{"compound": "Hf2Ti3VIn2C2", "space_group": "Fmmm, orthorhombic", "method": "SevenNet-0 (machine-learned potential)", "Debye temperature ΘD from the average sound velocity [K]": 322.7}
{"compound": "MgSc2HfO6", "space_group": "R-3", "method": "r2SCAN meta-GGA", "Debye temperature ΘD from the average sound velocity [K]": 550.0}